Calculated properties

Compound; Case; Functional; Result
O3-NaScO2; biaxially strained by +3% in the (0001) plane; DFT (PBE); "strain energy 19.50 meV atom⁻¹; ⟨σ∥⟩ (tension positive) 8.458 GPa"
Hf3Se5Te; atomically thin sheet, -1.2% in-plane biaxial strain; DFT (PBE); "strain energy 3.197 meV atom⁻¹; average in-plane stress (tensile positive) -0.922 N/m"